Calculations on monoclinic C₁₀H₂₄BrN₂NaO₅ (C2, monoclinic) with r2SCAN+rVV10 yield an average atomic basin volume of sodium from Bader analysis of 8.7 Å3, an average atomic basin volume of carbon from Bader analysis of 7.9 Å3, an average atomic basin volume of oxygen from Bader analysis of 17.6 Å3, an average atomic basin volume of nitrogen from Bader analysis of 7.3 Å3, an average atomic basin volume of hydrogen from Bader analysis of 5.4 Å3 and an average atomic basin volume of bromine from Bader analysis of 40.9 Å3. Calculations on orthorhombic Ba₂NiRhIn₄ (Amm2, orthorhombic) with r2SCAN meta-GGA yield an average atomic basin volume of barium from Bader analysis of 28.1 Å3, an average atomic basin volume of nickel from Bader analysis of 19.1 Å3, an average atomic basin volume of rhodium from Bader analysis of 24.3 Å3 and an average atomic basin volume of indium from Bader analysis of 27.2 Å3. Calculations on hexagonal Hf₄GaSiC₂ (P6̄m2, hexagonal) with r2SCAN meta-GGA yield an average atomic basin volume of hafnium from Bader analysis of 13.2 Å3, an average atomic basin volume of gallium from Bader analysis of 23.6 Å3, an average atomic basin volume of silicon from Bader analysis of 22.5 Å3 and an average atomic basin volume of carbon from Bader analysis of 13.8 Å3. Calculations on hexagonal Ce₂Fe₁₂P₇ (P6̄, hexagonal) with r2SCAN meta-GGA yield an average atomic basin volume of cerium from Bader analysis of 17.0 Å3, an average atomic basin volume of iron from Bader analysis of 10.5 Å3 and an average atomic basin volume of phosphorus from Bader analysis of 14.6 Å3. With r2SCAN+rVV10, we obtain for monoclinic C₈H₁₂N₂O₆ (P2₁/c, monoclinic) an average atomic basin volume of carbon from Bader analysis of 7.1 Å3, an average atomic basin volume of hydrogen from Bader analysis of 5.5 Å3, an average atomic basin volume of oxygen from Bader analysis of 16.9 Å3 and an average atomic basin volume of nitrogen from Bader analysis of 13.2 Å3. Calculations on La2CoCu3Ge4 (P-4m2) with r2SCAN meta-GGA yield an average atomic basin volume of lanthanum from Bader analysis of 21.3 Å3, an average atomic basin volume of cobalt from Bader analysis of 14.8 Å3, an average atomic basin volume of copper from Bader analysis of 14.8 Å3 and an average atomic basin volume of germanium from Bader analysis of 19.5 Å3. With r2SCAN meta-GGA, we obtain for Na3H2Cl (P-3m1) an average atomic basin volume of sodium from Bader analysis of 9.9 Å3, an average atomic basin volume of hydrogen from Bader analysis of 20.3 Å3 and an average atomic basin volume of chlorine from Bader analysis of 31.6 Å3. With r2SCAN+rVV10, we obtain for Rb2Mg2InBr7 (I4/mmm) an average atomic basin volume of rubidium from Bader analysis of 29.2 Å3, an average atomic basin volume of magnesium from Bader analysis of 5.8 Å3, an average atomic basin volume of indium from Bader analysis of 31.7 Å3 and an average atomic basin volume of bromine from Bader analysis of 38.3 Å3.